DFT results

1. K2PbSSe in P-1, Sb substituting for Se, 1 in 6: r2SCAN net magnetic moment of the simulation cell (spin only) 1 μB, maximum spin magnetic moment on a single atom 0.374 μB
2. PdAg5 in Cmmm, Au substituting for Pd, 1 in 6: optB88-vdW (remark: doubtful: it includes the strain energy of another functional's geometry) substitution energy E_sub 0.09 eV
3. BaAg2Zn2 in I4/mmm, (100) surface, 7.1 Å film: PBEsol work function φ 3.31 eV
4. ThCd2(11-20) surface in P6/mmm, film 12.5 angstroms in thickness: PBEsol (remark: doubtful) electronic DOS in a window of about ±0.2 eV centered on the Fermi energy 0.832 states/eV per atom
5. In2BiSe4 in Imma, Pb_In defect (6-fold site), sublattice concentration 1/8: PBEsol electronic DOS in a window of about ±0.4 eV centered on the Fermi energy 0.202 states/eV per atom
6. Sb2SeTe2 in Pnma, As_Se defect, sublattice concentration 1/8: PBEsol cell parameter a 9.130 Å, b-axis lattice constant 6.023 Å, length of lattice vector c 12.10 Å, average of the 2 shortest interatomic distances from the doping site 2.611 Å, relative change in volume per atom -0.060 %
7. TaCo4Al3 in I4/mmm: PBEsol+SOC total magnetic moment per atom 0.26 μ_B/atom
8. LaRhPdGa2 in P4/nmm: PBEsol electronic DOS in a window of about ±0.4 eV centered on the Fermi energy 0.549 states/eV per atom
9. Sc3Zn2In in P4/mmm, W_Sc defect (8-fold site), sublattice concentration 1/12: r2SCAN substitution energy E_sub 2.34 eV
10. Sc3BiS6(010) surface in P2_1/m, film 5.6 angstroms in thickness: HSE06 calculated Eg (direct) 2.644 eV
11. galaxite (manganese aluminate): PBEsol (remark: not the ground state) total magnetic moment per atom 0.71 μ_B/atom
12. Hf2RhAl3 in R-3m: MACE-MPA-0 (machine-learned potential) elastic tensor component C44 88.37 GPa, Poisson's ratio νH in the Hill approximation 0.258